With a collision-limit estimate on PBE0-D3(BJ), we obtain for the gas-phase reaction Co(allyl)(CO)3 → Co(CO)3 + allyl (remark: not checked against measurements) a log10 of an upper bound on the high-pressure rate constant in s⁻¹ (200 °C) of -2.6, a log10 of an upper bound on the high-pressure rate constant in s⁻¹ (300 °C) of 1.4 and a log10 of an upper bound on the high-pressure rate constant in s⁻¹ (400 °C) of 4.1.
With ωB97M-V//ωB97X-D3(BJ), we obtain for the B(SiH3)2⁺ + SiH3 + 2e⁻ channel in electron ionization of gas-phase B(SiH3)3 (remark: not checked against measurements) a thermochemical threshold energy at 0 K of 10.70 eV.
With DFT (PBEsol), we obtain for the band of the twist of SiH2 bonded to Ge and Si (mixed with the rock of SiH3 bonded to Si; wag of SiH2 bonded to Ge and Si; one mode per cell) at the reacting site after the step Si2H6(g) → Si2H5* + H* (at neighbouring atoms of two dimers in one row (bare Ge and bare Ge)) on clean Ge(001)-2×1 (2.6 nm² cell) (remark: not checked against measurements; the product may have lower forms; rough, from few k-points) an infrared intensity (per cell, summed over both in-plane directions) of 34 km/mol.
With r2SCAN meta-GGA, we obtain for an added oxygen atom in amorphous Ti42Si8N50 (strongest binding site in one cell, Ti neighbor distances 1.97/2.01/2.14/2.20 Å) (remark: a learned potential made the glass) a vibrational frequency of O in the fixed host (lowest of three modes) of 323 cm⁻¹, a vibrational frequency of O in the fixed host (middle of three modes) of 435 cm⁻¹ and a vibrational frequency of O in the fixed host (highest of three modes) of 486 cm⁻¹.
With r2SCAN meta-GGA, we obtain for an O atom (bonded to 1 In and 2 Zn at 1.91 to 2.07 Å) in amorphous In-Ga-Zn oxide (In:Ga:Zn = 3:1:2) (defect-free, quenched sample 5) (remark: such values missed their lab check; a learned potential made the glass) a quadrupole coupling C_Q of ¹⁷O of 4.29 MHz and a field-gradient asymmetry η of 0.20.
Calculations on an F atom (bonded to W, and to Mo of the surface; one of 3 alike) of intact adsorbed WF6 on bare Mo(110) surface (adsorbed at an areal density of 0.89/nm²) with RPBE ΔSCF on r2SCAN+rVV10 geometries (remark: its lab check passed, but had no case like this; partly dissociated, with a bond stretched by over 18%; at best metastable, as a reacted form is lower) yield a core-level F 1s binding energy (from the Fermi level, calibrated to one measured line) of 684.72 eV.
Calculations on TiSnSb (space group Fddd, #70) (r2SCAN-relaxed structure, a < b < c) with r2SCAN + Boltzmann transport with a constant relaxation time (remark: this method missed its lab check on Hall coefficients for a constant mean free path; the mean Hall coefficient's sign depends on the scattering that is assumed) yield an ordinary weak-field Hall coefficient at 295 K (negative if electron-like) (field along a) of -0.820 ×10⁻¹⁰ m³/C, an ordinary weak-field Hall coefficient at 295 K (negative if electron-like) (field along b) of -8.45 ×10⁻¹⁰ m³/C, an ordinary weak-field Hall coefficient at 295 K (negative if electron-like) (field along c) of -3.06 ×10⁻¹⁰ m³/C and an ordinary weak-field Hall coefficient at 295 K (negative if electron-like) (averaged over directions) of -4.11 ×10⁻¹⁰ m³/C.
With HSE06 hybrid DFT, we obtain for a Si dangling bond (backed by two Si and one O) with added F near the interface of La-doped HfO2/SiO2 on Si(001) (bottom interface Si(001)/SiO2, no. 4, 0.4 Å on the Si side) (remark: one site in one model; shallow levels aren't counted; a lower structure may be missing) a stable charge across the gap of Si of 0.00 e.
Calculations on the first intermediate in the aqueous cleavage of the Si-O bond of Si(OSi(OH)3)2F-OSi(OH)3 (a cluster model of SiO2) by water (helped by H3PO4) (3 further explicit waters, etchant at 1 mol/L, associative path; at this point: adduct) with B3LYP-D4/C-PCM yield a Si-O distance (bond to the leaving group) of 1.639 Å.
With r2SCAN+rVV10, we obtain for a surface Si atom (bonded to 3 O and C; 1.7 Å below the surface's top heavy atom; one of 4 alike) of α-cristobalite SiO2(101) with 4.9 Si-CH3 per nm² a shortest bond length Si-O of 1.62 Å, a longest bond length Si-O of 1.63 Å and a bond length Si-C of 1.84 Å.
Calculations on an O atom (bonded to 2 In and 1 Zn; 1.61 Å from the defect) at an O vacancy holding two H (charge +2; as one H on metal and a hydroxyl; the missing O was bonded to 2 In and 2 Zn; nearest metals In at 2.2 Å, In at 2.6 Å, Zn at 2.7 Å, Zn at 3.0 Å and In at 3.8 Å) in amorphous multicomponent oxide with In, Ga and Zn cations in a mole ratio of 2:1:2 with LAK on r2SCAN geometries (remark: such values missed their lab check; a learned potential made the glass; the structure isn't a minimum in HSE06) yield a quadrupole coupling C_Q of ¹⁷O of 3.76 MHz.
Calculations on Sr adatom on a free-standing 1H-MoS2 monolayer with a nearest-neighbour S divacancy in the top layer (binding site reached from above, in-plane periodic sheet, 79 atoms per cell excluding the adatom) with HSE06+rVV10 on r2SCAN+rVV10 geometries yield a highest filled level relative to the vacuum (on the atom's side) of -4.96 eV and a lowest empty level relative to the vacuum (on the atom's side) of -3.92 eV.